Computed values

Within DD-RSH-CAM, Re on C's site in 4H-SiC in P63mc (on the 2a site with 4 Si neighbours at a mean 1.89 Å) is found to have a r_min(Re–Si), charge state q = 0 of 2.18 Å, a Re off-site displacement, q = 0 of 1.00 Å, a r_min(Re–Si), charge state q = -1 of 2.16 Å and a Re off-site displacement, q = -1 of 1.04 Å.
The Re(Ge) defect in GeSi3 in P-4m2, #115 (ordered alloy) was studied in DFT-HSE06, where its r_min(Re–Si), charge state q = 0 equals 2.36 Å, its Re off-site displacement, q = 0 equals 0.01 Å, its r_min(Re–Si), charge state q = -1 equals 2.34 Å and its Re off-site displacement, q = -1 equals 0.01 Å.